Calculated properties

crystal, space group, theory, remark, theoretical band gap [eV], observed
MgWN2, P63/mmc, HSE, -, 1.59, -
Mn3BeO4, #121, r²SCAN+U, -, 1.52, -
MgBi2PbO8, #2, HSE, -, 1.02, -
ThMn2AlGe, I4mm, r²SCAN, -, 0.00, -
Ca3Li5RbB21F6, #123, r²SCAN+rVV10, -, 0.00, -
Ba2SiSb6, #15, r²SCAN, -, 0.54, -
CaRuO5, P63/mmc, r²SCAN, -, 1.54, -
ReAlO4, #12, HSE, -, 0.85, -
Be4SiN4, #25, HSE, -, 4.34, -
Ca2BaO3, #51, r²SCAN, -, 2.95, -
PtCo2Ge, #119, r²SCAN, -, 0.00, -
PtCoMn, #8, r²SCAN, -, 0.00, -
CaMnO2, Amm2, r²SCAN, -, 2.50, -
SnAl2ZnO5, #12, r²SCAN+rVV10, -, 2.38, -
InZnPTe, #156, HSE, -, 1.29, -
NiYBaO4, #62, r²SCAN+U, -, 0.74, -
ordered In0.5Al0.5N, #33, HSE, -, 2.82, "In0.5Al0.5N (alloy, wurtzite, P63mc): optical gap 2.56 eV (film, sputtered on sapphire, degenerate n-type 10^20-10^21 cm-3, Burstein-Moss shifted)"
SmBiMoO5, P4/mmm, r²SCAN+rVV10, 4f levels left out, 0.39, -
CoCuNaSe2, #156, HSE, -, 1.00, -
Bi3Cs5Br10F4, #225, HSEsol, -, 2.16, -
WOsNaO6, #146, HSE, -, 0.00, -
Mo2Ba3As4, #12, r²SCAN, -, 0.00, -
RuSiO4, #113, r²SCAN, -, 0.75, -
MoCoNiS4, #160, r²SCAN+rVV10, -, 0.00, -
Rb8Ag2WS8, C2, HSE, -, 1.86, -
bismuth selenide, #58, HSE, -, 0.79, "Bi2Se3 (tetradymite, R-3m): band gap 0.27 eV (298 K)"
calcium magnesium oxide, #59, HSE, -, 5.95, -
Y9Sb7O24, R3m, HSE, -, 3.88, -
SnCu3O4, #12, r²SCAN+U+rVV10, -, 1.26, -
Al4GeO8, P21/c, HSE, -, 5.94, -
HfAg2SiO5, #33, r²SCAN, -, 1.67, -
brezinaite (Cr3S4), C2/m, HSE, -, 0.15, -